DFT results

compound & system & theory & remark & etch product desorption energy [eV] \\
\hline
α-AlF$_3$ (01-12) surface with one additional AlF$_3$ unit on it & reaction Al(NMe3)* + 3 F* → AlF3(NMe3)(g) at the added Al atom (originally bonded to 5 F), 1.92 nm² surface cell & HSE06-D3(BJ)//r²SCAN+rVV10 & not checked against measurements; a state may be metastable & 2.40 \\
fluorinated α-phase Al$_2$O$_3$(0001) with 10.2 F per square nanometre & reaction Al(HCOO)* + 2 F* → Al vacancy + AlF2(HCOO)(g) at a top Al atom (originally bonded to 3 F and 3 O), with surface reconstruction, 1.37 nm² surface cell & rev-vdW-DF2//r²SCAN+rVV10 & not checked against measurements; the starting site has a lower form; the surface has many rebuilt forms, and lower ones may exist & 4.52 \\
fluorinated (-111) facet of m-HfO$_2$ carrying 18.3 F per square nanometre & reaction Hf(CH3COO)* + 3 F* → Hf vacancy + HfF3(CH3COO)(g) at a top Hf atom (originally bonded to already come out onto the surface, 6.3 Å from its site, and has 6 F), with surface reconstruction, 1.31 nm² surface cell & ωB97M-V//r²SCAN+rVV10 & not checked against measurements; a state may be metastable; the surface has many rebuilt forms, and lower ones may exist; the surface is metastable, as it has a lower form & 3.33 \\